Calculated properties

Crystal	Case	Method	Remark	Length of the newly formed Y–F bond in the product [Å]
fluorinated bixbyite Y2O3(111), with 9.3 F per nm²	etch step *YF2 + HF(g) → *YF2-F + H (on 1 O) (HF splitting its H-F bond), at a site with one Y that starts bonded to O at 2.20, O at 2.22, O at 2.28, O at 2.33, F at 2.29 and F at 2.38 Å, 1.94 nm² cell	r2SCAN+rVV10	the surface has many forms, and lower ones may exist	2.09